First-principles data

crystal	symmetry	method	result
trigonal Zn₈BN	P3m1, no. 156	r2SCAN	density ρ 6.27 g cm⁻³; signed distance to the hull of all other phases (positive above) 40 meV per atom; cohesion energy 2.51 eV atom⁻¹; density of states at the Fermi level 0.17 per eV per atom
rhombohedral PbBa₂TeO₆	R3̄, no. 148	r2SCAN	density ρ 7.21 g cm⁻³; signed distance to the hull of all other phases (positive above) -17 meV per atom; cohesion energy 4.73 eV atom⁻¹
trigonal ZrBe₂H₂ (zirconium beryllium hydride)	P3̄m1, no. 164	r2SCAN	density ρ 4.40 g cm⁻³; signed distance to the hull of all other phases (positive above) 96 meV per atom; cohesion energy 3.91 eV atom⁻¹; density of states at the Fermi level 0.03 per eV per atom
orthorhombic BiLiSeBr₂	Cmc2₁, no. 36	r²SCAN+D4	density ρ 5.80 g cm⁻³